Compound & Space group & Method & Density [g/cm³] & Mean distance to the nearest neighbour [Å] & Lattice constant a [Å] & Lattice constant b [Å] & Lattice constant c [Å] & Mean distance from the Ir site to its 12 nearest neighbours [Å] \\
\hline
WCoIr & Imm2 & DFT-r2SCAN & 17.69 & 2.643 & 2.736 & 3.704 & 8.059 & 2.682 \\